We ran HSE06 hybrid DFT on orthorhombic TiRuW2N4 (Amm2, #38) and found that its V/N is 10.0 Å3/atom.
We ran PBEsol+D3 on Zn5S4Te (I-4m2) and found that its V/N is 20.7 Å3/atom.